Hf(HF)(NH)F adsorbed on Hf/N-terminated HfN(100) by rev-vdW-DF2 (remark: some starts fell apart, so it may be short-lived) => Hf–N bond distance in the adsorbate 1.97 Å, N–H bond distance in the adsorbate 1.02 Å